Simulation summary

formula	space group	case	method	result
Au4Ba3Pd4Ru	P2, #3	-	DFT-HSE06	density of states within about 0.4 eV of the Fermi level 0.373 states/eV per atom
As2Bi4Se3	P-3m1, #164	Sn-on-As substitution (Sn(As)), 1 out of 8	r2SCAN+D3(BJ)	lattice constant a 4.171 Å; lattice constant c 16.65 Å; mean distance from the doped site to its 6 nearest neighbours 3.035 Å; change in volume per atom -0.053 %